Calculated properties

DFT-r2SCAN predicts that hexagonal PtAg15 (P-6m2, no. 187) has an interband contribution to ε2 at 3 eV of 2.8 and an interband contribution to ε2 at 5 eV of 3.9.
DFT-r2SCAN predicts that tetragonal Sc5PtAl4 (P4/mmm, no. 123) has an energy width ΔE of the hyperbolic window of 0.00 eV and a mean imaginary part of the interband dielectric function from 800 to 2500 nm of 27.
DFT-r2SCAN gives monoclinic V3Sb4 (C2/m, no. 12) (remark: metallic, and in good metals electrons carry most of the heat) a B/G ratio of 1.45, a longitudinal sound velocity vL of 4.62 km/s, a shear sound velocity of 2.77 km/s, a Debye-averaged speed of sound of 3.06 km/s, a TD of 329 K and a minimum phonon thermal conductivity of 0.74 W m⁻¹ K⁻¹.
DFT-r2SCAN gives hexagonal V4C2SbAs (P-6m2, no. 187) an electric field gradient Vzz at C of 0.29 ×10²¹ V/m², a quadrupole asymmetry parameter for carbon of 0.00, an electric field gradient Vzz at Sb of -25.6 ×10²¹ V/m², a quadrupole asymmetry parameter for antimony of 0.00, a Sb quadrupolar coupling constant CQ (absolute value) of 337 MHz and a highest nuclear quadrupole resonance frequency of antimony of 101 MHz.
DFT-r2SCAN gives orthorhombic SrCuInS3 (Cmcm, no. 63) a ΔE(VB1–VB2) of 0.00 eV.
r²SCAN+U+rVV10 predicts that cubic Fr2KMoCl6 (Fm-3m, no. 225) has a splitting between the top valence band and the next same-spin band of 0.00 eV.
DFT-r2SCAN predicts that trigonal Np2N2Se (P-3m1, no. 164) has a convex hull distance ΔE_hull of 0.0 meV/atom, a cohesive energy Ec of 5.95 eV/atom, a D_calc of 10.83 g/cm3 and an E_form (SOC) of -1.804 eV/atom.
DFT-r2SCAN gives cubic MnCoPdAl (F-43m, no. 216) an interband contribution to ε2 at 0.5 eV of 5.3, an interband contribution to ε2 at 0.75 eV of 2.1, an interband contribution to ε2 at 1 eV of 3.5, an interband contribution to ε2 at 1.25 eV of 7.4, an interband contribution to ε2 at 1.5 eV of 11 and an interband contribution to ε2 at 2 eV of 22.